Simulation summary

According to PBEsol+DMFT, cubic InCr4NiSe8 (space group F-43m) has a largest lasting moment of a d shell in the paramagnet of 3.165 μB and a largest instantaneous moment of a d shell of 3.394 μB.
According to PBEsol, C13H11Br2N2Sb (space group Cm) (remark: doubtful) has a mean electron effective mass of 3.35 m_e.